Computed values

Q: What does DFT-HSE06 give for magnesite (magnesium carbonate) (remark: of the electrons alone, at long wavelengths)?
A: The refraction index is 1.62 and the birefringence δ is 0.171.
When MgCO3 (R-3c) is measured, the refractive index is 1.65 (magnesite, at 589 nm, mean of the principal indices) and the size of the birefringence is 0.202 (magnesite, single crystal, at 589 nm).

Task: estimate the r2SCAN+rVV10 with independent particles and r2SCAN+rVV10's gap, at 589 nm result for B2 cesium iodide (geometry optimized at the r²SCAN+rVV10 level).
Answer: refraction index 1.92 and birefringence δ 0.000
When it is measured, the refractive index is 1.74 (infrared).

Q: What does r2SCAN0 give for Be2(BO3)(OH) in Pbca (remark: of the electrons alone, at long wavelengths)?
A: The refraction index is 1.56 and the birefringence δ is 0.0677.
Measurements on it find a refractive index of 1.5873 (hambergite, orthorhombic, at 589 nm, biaxial crystal) and a size of the birefringence of 0.072 (hambergite, single crystal, at 589 nm, natural mineral).

Task: estimate the DFT-r2SCAN result for BiNbO4 in Pnna (on the r2SCAN+rVV10 structure) (remark: of the electrons alone, at long wavelengths).
Answer: refraction index 2.38 and birefringence δ 0.0923